crystal; system; theory; remark; result
gaseous SnFI2; name: fluorodiiodotin; ωB97X-D3(BJ); -; "d(Sn–F) 1.926 Å; distance from central Sn to ligand I 2.645 Å; bond angle ∠(F–Sn–I) 105 °; I–Sn–I angle 112 °"
gaseous SnF2(NH2)⁺; singlet, cation of: amidodifluorotin; ωB97X-D3(BJ); a structure keeps a stray imaginary mode; "distance from central Sn to ligand F 1.849 Å; d(Sn–N) 1.898 Å; F–Sn–F angle 112 °; bond angle ∠(F–Sn–N) 124 °"
gaseous SnF2; -; PBE0-D3(BJ); -; "distance from the central Sn to the ligand F atom 1.934 Å; intrinsic atomic orbital (IAO) charge of the central Sn atom 1.22 e; q(Sn) of the central atom from Bader analysis 1.49 e"
gaseous SnF(NH2)2⁺; singlet, cation of: diamidofluorotin; ωB97X-D3(BJ); -; "d(Sn–F) 1.868 Å; distance from central Sn to ligand N 1.916 Å; bond angle ∠(F–Sn–N) 113 °; N–Sn–N angle 134 °"